DFT results

With LAK on r2SCAN geometries, we obtain for Ga-site-doped InGaZnO4 (R3m, Nb/(Nb + Ga) = 4 at.%, N_Nb = 4.9×10²⁰ cm⁻³) (crystal with separate Ga and Zn layers, neutral dopants in a periodic supercell, undoped r2SCAN lattice parameters, C_s site symmetry, without SOC) (remark: not checked against measurements) a mean position of the second-lowest Nb d resonance in the conduction band with respect to the valence band top of 4.06 eV, an onset of the second-lowest Nb d-derived conduction-band level above the VBM of 3.96 eV, a top of the next-to-lowest Nb d band inside the conduction band, referenced to the VBM of 4.12 eV, a fractional occupation of the second-lowest Nb d level in the CB of 0.0 % and a Nb weight of the second-lowest Nb d level in the CB of 55 %.